First-principles data

formula & space group & case & functional & remark & E$_f$ [eV/atom] & measured \\
\hline
MnPtSe2S2 & Cm & 1 + 1 superlattice & r²SCAN+rVV10 & - & -0.59 & - \\
thallous fluoride (TlF) & Cmcm & - & r²SCAN+rVV10 & - & -1.89 & TlF (Pbcm): formation enthalpy = -324.7 kJ/mol (298 K) \\
palladium lead selenide (PdPbSe) & Pca2$_1$ & - & HSE06 hybrid DFT & doubtful: it includes the strain energy of another functional's geometry & -0.45 & - \\
Rh-Sn-Pb compound RhSnPb & Cmce & 1 + 1 superlattice & optPBE-vdW & doubtful: it includes the strain energy of another functional's geometry & -0.17 & - \\
InGa$_3$PNAs$_2$ & Pm & 2 + 2 superlattice & r2SCAN meta-GGA & - & -0.27 & - \\
FeRuNi2Au4 & P4mm & 1 + 1 superlattice & PET-OMat-S (machine-learned potential) & - & 0.12 & - \\
Ta-Ti-W-Ir compound Ta$_3$Ti$_3$WIr$_5$ & Cmm2 & 1 + 1 superlattice & BEEF-vdW & doubtful: it includes the strain energy of another functional's geometry & -0.58 & - \\
ordered InAs$_{0.5}$P$_{0.5}$ & Cm & - & WC & doubtful: it includes the strain energy of another functional's geometry & -0.20 & - \\
Gd-Zr-Pd compound GdZr$_2$Pd$_2$ & I4/mmm & - & PET-OMat-S (machine-learned potential) & - & -0.46 & - \\
lead hafnium zirconium oxide (Pb$_2$HfZrO$_6$) & Amm2 & 1 + 1 superlattice & LAK & doubtful: it includes the strain energy of another functional's geometry & -2.87 & - \\
MgCu$_2$SnSe$_2$S$_2$ & P222 & 2 + 2 superlattice & SCAN+rVV10 & doubtful: it includes the strain energy of another functional's geometry & -0.65 & - \\
Ni-Pt compound Ni$_3$Pt & I4/mmm & - & HSE06 hybrid DFT & doubtful: it includes the strain energy of another functional's geometry & -0.21 & - \\
hafnium indium nitride (HfInN$_2$) & P4/mmm & 1 + 1 superlattice & PET-OMat-S (machine-learned potential) & - & -0.60 & - \\
francium cadmium arsenide (FrCdAs) & P$\bar{6}$m2 & - & PET-MAD-S 1.6 (machine-learned potential) & - & -0.48 & - \\
InCrFBr$_2$ & P4/mmm & - & r2SCAN meta-GGA & - & -1.47 & - \\
Y-Ni-In compound YNi$_2$In & Pmma & - & MS-PBEl & doubtful: it includes the strain energy of another functional's geometry & -0.47 & - \\
titanium tin selenide (TiSnSe$_4$) & C2/m & - & r²SCAN+D3(BJ) & - & -0.81 & - \\
RbGaAsH & P63mc & - & PET-OMAD-S (machine-learned potential) & - & -0.38 & - \\
ζ-Nb$_4$C$_3$ & - & - & r²SCAN+SOC & doubtful: it includes the strain energy of another functional's geometry & -0.70 & - \\
rubidium manganese bromide (Rb$_2$MnBr$_4$) & I4/mmm & - & PET-OMat-S (machine-learned potential) & not the ground state & -1.49 & - \\
VW3 & Immm & - & SevenNet-0 (machine-learned potential) & - & -0.14 & - \\
Ti-Nb-Co-Cu compound TiNbCo$_2$Cu$_2$ & P$\bar{3}$m1 & - & RPA@r²SCAN & - & 0.04 & - \\
V-Fe-Ni compound VFe$_2$Ni$_2$ & C2/m & - & MACE-MPA-0 (machine-learned potential) & not the ground state & -0.09 & - \\
Cs3RbK2As2 & P3m1 & - & PET-OMAD-S (machine-learned potential) & - & -0.31 & - \\
Mn-Fe-Co-Ga compound MnFeCoGa & Pmm2 & 2 + 2 superlattice & DFT (PBEsol) & doubtful & -0.14 & - \\
Cr-Cu-Pt compound Cr$_6$CuPt & P$\bar{4}$m2 & 2 + 2 superlattice & DFT (PBEsol) & - & 0.09 & - \\
Nb-Ta-Al-Ga compound Nb$_2$Ta$_2$AlGa & P$\bar{6}$m2 & 1 + 1 superlattice & SevenNet-0 (machine-learned potential) & - & -0.23 & - \\
cesium palladium bismuth antimonide (Cs$_2$PdBiSb) & Amm2 & 1 + 1 superlattice & r2SCAN meta-GGA & - & -0.57 & - \\
Gd2SbO2 & I4/mmm & - & r2SCAN meta-GGA & - & -2.89 & - \\
Nb$_2$Ta$_2$Co$_6$AgIr & R3m & 1 + 1 superlattice & r2SCAN meta-GGA & - & 0.06 & - \\
NbPtGe & Pnma & - & optB88-vdW & doubtful: it includes the strain energy of another functional's geometry & -0.43 & - \\
gold tin antimonide (AuSn$_4$Sb) & R$\bar{3}$m & - & DFT (PBEsol) & - & -0.03 & - \\